With PBEsol, we obtain for the (110) facet of Mg1 Te3 Zn2 (C222_1) (t_film = 17.7 Å) a calculated lowest direct band-gap energy E_dir of 1.744 eV. With PET-OMat-S (machine-learned potential), we obtain for the (100) facet of Co3 Fe1 Ni2 (C2/m) (t_film = 10.4 Å) a γ_surf of 2.5 J/m^2. With HSE06+D3, we obtain for an ultrathin sheet of Hf3 Se10 Ti1 Zr1 (Cm) (1-layer) a mean nearest-neighbour distance of 2.627 Å, a thickness d from the bottommost to the topmost atom of 3.177 Å, a cell parameter a of 3.719 Å and a unit cell dimension b of 32.12 Å. With PBEsol, we obtain for Cd1 Cs1 Cu1 S1 Se1 (C2/m) a formation energy from the elements of -0.7 eV per atom. Calculations on tellurium incorporated on the selenium sublattice (Te_{Se}) in perovskite copper selenite (Pnma) (doped with 12.5% tellurium) with HSE12 (remark: doubtful) yield a calculated widest DOS gap near the Fermi level EF of 3.800 eV. Measurements on undoped CuSeO3 (phase not stated) find a band gap of 3.9 eV. With PBEsol, we obtain for a (100) film of Ni3Ge (about 9 Å thick) a cell parameter a of 3.589 Å, a unit cell dimension b of 6.808 Å, a mean nearest-neighbour distance of 2.412 Å and a thickness d from the bottommost to the topmost atom of 7.228 Å. With r2SCAN, we obtain for the (010) facet of double perovskite La2NiRuO6 (t_film = 5.6 Å) a mean nearest-neighbour distance of 2.014 Å, a z_max − z_min of the slab's atomic positions of 4.926 Å and a minimum interatomic distance of 1.869 Å. Calculations on the (110) facet of Ni1 Pt3 (Pmmm) (t_film = 4.4 Å) with PBEsol (remark: doubtful) yield a spin polarization ratio near the Fermi energy of -36.43 %. Calculations on the (10-10) surface of Ag5Al (P-62m) (12.8 Å film) with r2SCAN yield a vacuum work function of 4.2 eV. With r2SCAN+SOC, we obtain for the (010) facet of Ga1 Sr1 Zn1 (Imm2) (t_film = 11.3 Å) (remark: doubtful: it includes the strain energy of another functional's geometry) a γ_surf of 0.9 J/m^2. Calculations on platinum incorporated on the rhodium sublattice (Pt_{Rh}) in C15 LuRh2 (1 of 16 replaced) with r2SCAN yield a mean density of states in a window of roughly ±0.4 eV centred on EF of 0.678 states/eV per atom. With HSE06, we obtain for a neutral sulfur vacancy defect (Vac_{S}) (next to 6 Sr) in Ba1 S4 Sr3 (P4/mmm) (32-atom simulation cell, with respect to the elemental phases) (remark: doubtful: it includes the strain energy of another functional's geometry) a defect formation energy of 5.0 eV. Calculations on Al6 C1 N5 Ti12 (P-31m) with PET-OMat-S (machine-learned potential) yield a shear sound speed (polycrystalline) of 5.028 km s⁻¹ and an elastic-constant Debye temperature TD of 695.8 K. With r2SCAN, we obtain for Hf1 Si2 Ta1 W2 (Fmm2) an atomic volume of 16 Å³/atom. Calculations on the (100) facet of Pt1 Si2 Zr2 (Immm) (t_film = 5.7 Å) with PBEsol yield a γ_surf of 2.4 J/m^2. With r2SCAN+SOC, we obtain for Al5 Ir4 Ta1 (P4/mmm) (remark: doubtful: it includes the strain energy of another functional's geometry) a formation energy from the elements of -0.9 eV per atom. With r2SCAN, we obtain for a neutral oxygen vacancy defect (Vac_{O}) (site 4 of 4) in Ba1 O6 Pb1 Sn2 (Pmm2) (40-atom simulation cell, with respect to the elemental phases) a defect formation energy of 4.5 eV. Calculations on the (100) facet of Sc1 Si1 Y1 (I4/mmm) (t_film = 4.2 Å) with r2SCAN yield a mean nearest-neighbour distance of 2.752 Å, a z_max − z_min of the slab's atomic positions of 3.021 Å and a minimum interatomic distance of 2.673 Å. With PBEsol, we obtain for B4 Cr3 (Immm) a calculated energy gap of 0.0 eV. As measured, it has a band gap of 0 eV (metallic, no gap). With mBEEF, we obtain for Zr2SSe3 (Pmn21) a calculated lowest direct band-gap energy E_dir of 0.982 eV. With r2SCAN+D3(BJ)-ATM, we obtain for N1 Sn1 Y2 (P6_3/mmc) a mean density of states in a window of roughly ±0.4 eV centred on EF of 0.325 states/eV per atom. With TASK, we obtain for sulfur incorporated on the oxygen sublattice (S_{O}) (next to 3 Ca and 3 Mg) in Ca2 Mg1 O3 (P-3m1) (1 of 12 replaced) a calculated widest DOS gap near the Fermi level EF of 5.204 eV and a calculated gap between the highest occupied and lowest unoccupied levels of 5.204 eV. With r2SCAN, we obtain for the (11-20) facet of Ag1 Ba2 Si1 (R3m) (t_film = 6.8 Å) a mean nearest-neighbour distance of 2.915 Å, a z_max − z_min of the slab's atomic positions of 4.646 Å and a minimum interatomic distance of 2.544 Å. Calculations on the (100) surface of Pd2Cu2InSn (I4mm) (7.5 Å film) with BEEF-vdW yield a vacuum work function of 4.7 eV. Calculations on an ultrathin sheet of Al1 Ge1 Te3 (P-31m) (1-layer) with HISS yield an ionisation energy of 5.9 eV. With r2SCAN-L, we obtain for La4Ni3Pb4 (R3) a mean density of states in a window of roughly ±0.4 eV centred on EF of 0.745 states/eV per atom. Calculations on the (11-20) facet of Al1 Ba1 H1 Sn1 (P3m1) (t_film = 4.6 Å) with PBEsol yield a γ_surf of 0.8 J/m^2. Calculations on a neutral Al vacancy in Ti4Al3 (Cmmm) (28-atom cell, Al-rich) with LDA (remark: doubtful: it includes the strain energy of another functional's geometry) yield a defect formation energy of 2.7 eV. With r2SCAN, we obtain for indium incorporated on the gallium sublattice (In_{Ga}) (4-fold site) in Ga3 Ge1 Sr2 Zn4 (C222) (1 of 9 replaced) a mean density of states in a window of roughly ±0.4 eV centred on EF of 0.335 states/eV per atom. Calculations on C3 Si2 W1 (P3m1) with PBEsol yield a mean density of states in a window of roughly ±0.4 eV centred on EF of 0.299 states/eV per atom. Calculations on Bi1 Y5 Zn2 (I4/mcm) with r2SCAN yield a cell parameter a of 8.136 Å and a c-axis lattice parameter of 12.97 Å. Calculations on the (110) surface of HfPdCu (I4mm) (9.5 Å film) with PBEsol yield a vacuum work function of 4.4 eV.